Calculated properties

silicon carbodiimide nitride (Si₂CN₄) in Aea2, nickel interstitial defect / HSE06 / distance from the Ni atom to its nearest neighbour, N (charge +2): 2.07 Å / distance from the Ni atom to its nearest neighbour, N (charge +1): 2.08 Å / distance from the Ni atom to its nearest neighbour, C (charge 0): 1.86 Å / distance from the Ni atom to its nearest neighbour, C (charge -1): 1.82 Å / distance from the Ni atom to its nearest neighbour, C (charge -2): 1.86 Å / distance from the Ni atom to its nearest neighbour, C (charge -3): 1.81 Å